Computed values

* TiVO4 (space group Cmmm): AM05 net moment 0.17 μB per atom